Formula	System	Functional	Remark	O K-edge absorption onset shift relative to the same atom without the defect [eV]	O K-edge NEXAFS centroid shift referenced to the same atom without the defect [eV]
amorphous InGaZnO₄ with a low mass density of 5.24 g cm⁻³	O atom (of a hydroxyl; neighbours Ga at 1.84 Å (which has 4 O), Zn at 2.00 Å (4 O); H at 0.982 Å; 0.98 Å from the defect) at interstitial H (charge +1; as a hydroxyl; nearest metals Ga at 2.3 Å, Zn at 2.6 Å, Zn at 2.8 Å, Ga at 3.3 Å and In at 3.5 Å)	r2SCAN with half a core hole	such values missed their lab check; a learned potential made the glass	2.05	1.34